First-principles data

Task: estimate the DFT-r2SCAN result for Ba₂Hg₃Ga (Pmm2) (remark: doubtful).
Answer: D(E) averaged from about 0.2 eV below to about 0.2 eV above EF 0.531 states/eV per atom

Q: What does optB86b-vdW give for Al₃RhGa₂ (Immm)?
A: The D(E) averaged from about 0.2 eV below to about 0.2 eV above EF is 0.250 states/eV per atom.

Task: estimate the DFT (LDA) result for Nb₂TiSiC₄ (P3m1) (uniaxial [11-20] strain of +2.4%).
Answer: D(E) averaged from about 0.2 eV below to about 0.2 eV above EF 0.405 states/eV per atom

Q: What does DFT-r2SCAN give for TaW (Cmm2)?
A: The D(E) averaged from about 0.2 eV below to about 0.2 eV above EF is 0.721 states/eV per atom, the orientationally averaged unscreened plasma frequency is 6.992 eV and the ⟨ρλ⟩ (orientational average) is 7.415 10⁻¹⁶ Ω m².

Task: estimate the optB88-vdW result for Sc3NiCu2 (P4/mmm).
Answer: D(E) averaged from about 0.2 eV below to about 0.2 eV above EF 0.771 states/eV per atom

Q: What does DFT-r2SCAN give for inverse Heusler Mn₂RuSn (F-43m)?
A: The D(E) averaged from about 0.2 eV below to about 0.2 eV above EF is 0.304 states/eV per atom, the avg. Fermi velocity vF is 5.086 10⁵ m/s, the spin polarization near the Fermi level is 75.65 % and the largest local spin magnetic moment μ_spin is 4.006 Bohr magnetons.

Task: estimate the r2SCAN+rVV10 result for Mg2InGa (P4/mmm).
Answer: D(E) averaged from about 0.2 eV below to about 0.2 eV above EF 0.352 states/eV per atom

Task: estimate the DFT-PBEsol result for La2Al3Ga (Pmm2) (on the lattice of La2Al3Si) (remark: doubtful).
Answer: D(E) averaged from about 0.2 eV below to about 0.2 eV above EF 0.739 states/eV per atom

Q: What does AM05 give for Zn₂Sc₂Zr (I4/mmm)?
A: The D(E) averaged from about 0.2 eV below to about 0.2 eV above EF is 0.939 states/eV per atom.

Q: What does DFT-r2SCAN give for AlSn₃Cu₂ (Fmm2) (uniaxial [010] strain of -1.2%)?
A: The D(E) averaged from about 0.2 eV below to about 0.2 eV above EF is 0.332 states/eV per atom, the strain energy is 0.874 meV per atom and the applied uniaxial stress (σ > 0 for tension) is -1.194 GPa.

Q: What does DFT-HSE06 give for ZrZnGa (F-43m)?
A: The D(E) averaged from about 0.2 eV below to about 0.2 eV above EF is 0.415 states/eV per atom and the avg. Fermi velocity vF is 6.267 10⁵ m/s.

Q: What does N12 give for CuSbTe (Pmn21) (on the lattice of NiSbTe)?
A: The D(E) averaged from about 0.2 eV below to about 0.2 eV above EF is 0.387 states/eV per atom.

Task: estimate the DFT (LDA) result for SnZr3CGe3 (P3m1).
Answer: D(E) averaged from about 0.2 eV below to about 0.2 eV above EF 0.530 states/eV per atom

Task: estimate the optB86b-vdW result for Sn₃STe₃Se₂ (P1).
Answer: D(E) averaged from about 0.2 eV below to about 0.2 eV above EF 0.511 states/eV per atom

Q: What does DFT (LDA) give for LaPtIn3 (I4mm)?
A: The D(E) averaged from about 0.2 eV below to about 0.2 eV above EF is 0.513 states/eV per atom.

Q: What does DFT (LDA) give for CoNi₂Al₃ (P4/mmm)?
A: The D(E) averaged from about 0.2 eV below to about 0.2 eV above EF is 0.487 states/eV per atom.

Task: estimate the DFT-PBEsol result for TiNi₅ (Cmmm).
Answer: D(E) averaged from about 0.2 eV below to about 0.2 eV above EF 1.050 states/eV per atom, shear modulus (VRH average) 94.70 GPa, E_VRH 248.5 GPa, isotropic Poisson ratio (VRH) 0.312, longitudinal acoustic velocity (polycrystalline average) 6.341 km s⁻¹ and shear sound speed (polycrystalline) 3.316 km s⁻¹

Task: estimate the WC result for Ni₃Ag (Pm-3m) (constrained to the Ni₃In lattice).
Answer: D(E) averaged from about 0.2 eV below to about 0.2 eV above EF 1.460 states/eV per atom, avg. Fermi velocity vF 2.350 10⁵ m/s, spin polarization near the Fermi level -70.84 % and largest local spin magnetic moment μ_spin 0.545 Bohr magnetons

Q: What does DFT-r2SCAN give for LuAu₅ (F-43m)?
A: The D(E) averaged from about 0.2 eV below to about 0.2 eV above EF is 0.517 states/eV per atom, the shear modulus (VRH average) is 25.25 GPa, the E_VRH is 71.35 GPa, the stiffness matrix element C11 is 164.1 GPa, the stiffness matrix element C12 is 123.0 GPa and the stiffness matrix element C44 is 28.99 GPa.

Task: estimate the DFT-PBEsol result for RuRh₃ (Pmmm).
Answer: D(E) averaged from about 0.2 eV below to about 0.2 eV above EF 1.153 states/eV per atom, shear modulus (VRH average) 191.7 GPa, E_VRH 476.8 GPa, isotropic Poisson ratio (VRH) 0.243, longitudinal acoustic velocity (polycrystalline average) 6.685 km s⁻¹ and shear sound speed (polycrystalline) 3.893 km s⁻¹

Q: What does DFT-PBEsol give for Rh₄GaAl₃ (P4/mmm)?
A: The D(E) averaged from about 0.2 eV below to about 0.2 eV above EF is 0.324 states/eV per atom, the shear modulus (VRH average) is 101.1 GPa, the E_VRH is 261.9 GPa, the stiffness matrix element C11 is 357.1 GPa, the stiffness matrix element C12 is 127.9 GPa and the stiffness matrix element C13 is 158.7 GPa.

Q: What does r2SCAN-L give for HfTiSe₂Te₂ (P3m1) (biaxially strained by -1% in the (0001) plane)?
A: The D(E) averaged from about 0.2 eV below to about 0.2 eV above EF is 0.300 states/eV per atom.

Q: What does DFT-PBEsol give for MgSc₂Ag (Fm-3m)?
A: The D(E) averaged from about 0.2 eV below to about 0.2 eV above EF is 1.089 states/eV per atom, the avg. Fermi velocity vF is 2.634 10⁵ m/s, the orientationally averaged unscreened plasma frequency is 3.912 eV and the ⟨ρλ⟩ (orientational average) is 11.29 10⁻¹⁶ Ω m².

Q: What does DFT-HSE06 give for Ti4MoCu3 (P4/mmm)?
A: The D(E) averaged from about 0.2 eV below to about 0.2 eV above EF is 0.562 states/eV per atom, the spin polarization near the Fermi level is 1.85 % and the largest local spin magnetic moment μ_spin is 1.010 Bohr magnetons.

Task: estimate the DFT-r2SCAN result for SrZn2PtGe (I4mm) (on the lattice of SrMg2PtGe).
Answer: D(E) averaged from about 0.2 eV below to about 0.2 eV above EF 0.458 states/eV per atom, orientationally averaged unscreened plasma frequency 4.727 eV, intraband plasma frequency ωp (E ∥ ab) 4.067 eV, Drude plasma energy ħω_p along the c axis 5.828 eV, ⟨ρλ⟩ (orientational average) 15.68 10⁻¹⁶ Ω m² and ρλ perpendicular to the c-axis 18.85 10⁻¹⁶ Ω m²

Task: estimate the optB86b-vdW result for IrSn2 (P42/mnm).
Answer: D(E) averaged from about 0.2 eV below to about 0.2 eV above EF 0.352 states/eV per atom and total energy with respect to the Fm-3m structure 101.4 meV per atom

Q: What does OFR2 give for InBiS2 (P2/c) (on the lattice of AlBiS2)?
A: The D(E) averaged from about 0.2 eV below to about 0.2 eV above EF is 0.111 states/eV per atom.

Q: What does DFT-PBEsol give for Ba₂TaMnO₆ (Fm-3m) (remark: not the ground state)?
A: The D(E) averaged from about 0.2 eV below to about 0.2 eV above EF is 0.183 states/eV per atom, the spin polarization near the Fermi level is 95.87 % and the largest local spin magnetic moment μ_spin is 3.412 Bohr magnetons.

Task: estimate the DFT-r2SCAN result for RuPt₃ (Cmmm).
Answer: D(E) averaged from about 0.2 eV below to about 0.2 eV above EF 1.479 states/eV per atom, avg. Fermi velocity vF 3.202 10⁵ m/s, orientationally averaged unscreened plasma frequency 6.563 eV and ⟨ρλ⟩ (orientational average) 5.093 10⁻¹⁶ Ω m²

Q: What does r2SCAN+rVV10 give for Ga₄PAsSb₂ (R3m) (6 GPa)?
A: The D(E) averaged from about 0.2 eV below to about 0.2 eV above EF is 0.013 states/eV per atom.

Q: What does DFT-r2SCAN give for AuAg (P-6m2)?
A: The D(E) averaged from about 0.2 eV below to about 0.2 eV above EF is 0.281 states/eV per atom, the avg. Fermi velocity vF is 13.27 10⁵ m/s, the shear modulus (VRH average) is 28.34 GPa, the E_VRH is 79.14 GPa, the stiffness matrix element C11 is 165.4 GPa and the stiffness matrix element C12 is 119.6 GPa.

Task: estimate the HSE06+D3(BJ) result for Hf₂NbSe₂Te₄ (P3m1) (uniaxial [11-20] strain of +1%).
Answer: D(E) averaged from about 0.2 eV below to about 0.2 eV above EF 0.331 states/eV per atom, strain energy 0.654 meV per atom and applied uniaxial stress (σ > 0 for tension) 0.864 GPa